First-principles data

compound  space group  case  method  calculated E_g(surface) [eV]
C6H8CdI2N4  C2/c  (201) surface, ending in H over H (out of NH), C, C, half a plane of I, C, N (out of NH), H and N  r²SCAN+rVV10  3.61
zinc aluminate spinel  -  (111) face, outermost layer half a layer of Al, subsurface Zn  DFT (r2SCAN)  0.59
potassium hexafluoroniobate  No. 132  (110) face, outermost layer F, subsurface 2 F  DFT (r2SCAN)  5.98
rock-salt ZnO  Fm-3m  (100) surface, ending in ZnO over ZnO  DFT (r2SCAN)  1.57
InPS4  No. 82  (100) face, outermost layer S, subsurface S and InP  DFT (r2SCAN)  2.46
orthorhombic cesium lead bromide  -  (010) face, outermost layer half a layer of Pb, subsurface Br  r²SCAN+rVV10  2.33
SrAgBiSe3  No. 11  (100) face, outermost layer Ag, subsurface Se  r²SCAN+rVV10  1.19
CaGa2As2  P63/mmc  (10-10) surface, ending in Ga (out of GaAs) over As (out of GaAs) and Ca  DFT (r2SCAN)  0.00
cubic La2O3  Ia-3  (201) surface, ending in La over La and 2 O  DFT (r2SCAN)  2.45
dmitryivanovite (monocalcium aluminate)  -  (001) face, outermost layer O, subsurface 2 O  DFT (r2SCAN)  3.52
skutterudite iridium triphosphide  No. 204  (100) face, outermost layer half a layer of P, subsurface P and Ir  DFT (r2SCAN)  0.00
C10H14N2O8P2Zn2  No. 14  (20-1) face, outermost layer H (out of C2H), subsurface O (out of CH2O2), H (out of HNO), P (out of CP), HO (out of ZnCH3O), ZnCH2 (out of ZnCH3O), C (out of CP), NO (out of HNO), CH2O (out of CH2O2), C2H, 2 C (out of C2H) and CH2O2  r²SCAN+rVV10  2.07
Sr2ZnSbN  No. 11  (100) face, outermost layer N, subsurface 2 Sr  r²SCAN+rVV10  0.66
BeSe  P42/mnm  (100) surface, ending in Be over Se  DFT (r2SCAN)  3.33
LiSr2Al(CN2)4  No. 15  (001) face, outermost layer half a layer of N, subsurface C  DFT (r2SCAN)  3.81
AgTeO2(NO3)  No. 60  (110) face, outermost layer Ag, subsurface 2 O  DFT (r2SCAN)  2.46
CdIn2GeAs4  No. 121  (001) face, outermost layer half a layer of In, subsurface 2 As  r²SCAN+rVV10  0.14
triclinic bismuth niobate  -  (011) face, outermost layer O, subsurface O and O  DFT (r2SCAN)  3.05
Na2SrMg(PO4)2  No. 15  (110) face, outermost layer O (out of NaPO2), subsurface O, NaPO, NaPO (out of NaPO2) and O  DFT (r2SCAN)  4.05
rubidium diuranate  No. 14  (100) face, outermost layer Rb, subsurface O  DFT (r2SCAN)  2.09
ZnPt(CN)4  P42/mcm  (102) surface, ending in CN over CN and ZnPt  DFT (r2SCAN)  4.29
NaZn(SO4)F  No. 15  (110) face, outermost layer O, subsurface NaSO  DFT (r2SCAN)  4.71
zinc tantalate  No. 44  (100) face, outermost layer 2 O, subsurface ZnTa2O2  DFT (r2SCAN)  3.22
MgZn2O3  No. 9  (010) face, outermost layer MgZnO2, subsurface Zn2O2  DFT (r2SCAN)  2.03
B20 RuGe  P213  (110) surface, ending in Ge over RuGe  DFT (r2SCAN)  0.00
rhabdophane-type lanthanum phosphate  -  (11-20) face, outermost layer half a layer of O, subsurface half a layer of O, half a layer of La2P2, half a layer of O, 2 O, half a layer of O and LaP  DFT (r2SCAN)  4.86
chalcopyrite cadmium silicon phosphide  -  (110) face, outermost layer P, subsurface CdSi  DFT (r2SCAN)  1.26
Al2GeS  No. 122  (001) face, outermost layer half a layer of Al, subsurface GeS  DFT (r2SCAN)  0.91
Na5H29I2O24  No. 2  (101) face, outermost layer 3 H, subsurface H  r²SCAN+rVV10  2.40
Sr5SeS4  No. 12  (31-2) face, outermost layer Sr5SeS4, subsurface Sr5SeS4  r²SCAN+rVV10  2.73
sodium hydrogen difluoride  No. 58  (101) face, outermost layer F, subsurface NaH  DFT (r2SCAN)  8.11
CaMgGe  Pnma  (001) surface, ending in Ca over Ge  DFT (r2SCAN)  0.20